With SevenNet-0 (machine-learned potential), we obtain for LiAuCl2 in R-3m (remark: without LO-TO splitting) a top optical phonon of 284 cm⁻¹.
Calculations on Cd5Hg3Se6Te2 in R3m (+1.5% strain applied along the [1-100] axis) with MACE-MPA-0 (machine-learned potential) yield a volume of 32.4 Å³ per atom.
With vdW-DF-cx, we obtain for Ti3NbC2N2 in R3m (-4.5% strain applied along the [11-20] axis) a density of states within about 0.2 eV of the Fermi level of 0.363 states/eV per atom.
Calculations on In6GaAlN8 in P3m1 ((0001)-plane biaxial strain: -1.2%) with PET-OMat-S (machine-learned potential) yield an energy relative to the unstrained cell of 3.660 meV/atom and a mean in-plane stress, positive in tension of -3.368 GPa.
Calculations on Rb2GeClBr5 in I4mm ((001)-plane biaxial strain: +0.8%) with DSH yield a calculated band gap of 3.63 eV.
Calculations on MnV2S6 in C2/m with r²SCAN+D3(BJ) (remark: doubtful: it includes the strain energy of another functional's geometry) yield an energy of formation of -0.96 eV per atom.
With SevenNet-0 (machine-learned potential), we obtain for AgZn2GaO4 in Aem2 a shear modulus (Hill average) of 28.98 GPa, a Young's modulus (Hill average) of 80.12 GPa, a highest zone-centre vibration of the computed cell of 588.9 cm⁻¹, an energy relative to the I-42m order of 33.61 meV/atom, a Poisson's ratio (Hill average) of 0.382 and a longitudinal speed of sound in a polycrystal of 5.109 km/s.
Calculations on B8 MgTe (-1% strain applied along the [11-20] axis) with PET-OMAD-S (machine-learned potential) yield an energy relative to the unstrained cell of 0.532 meV/atom and a uniaxial stress, positive in tension of -0.664 GPa.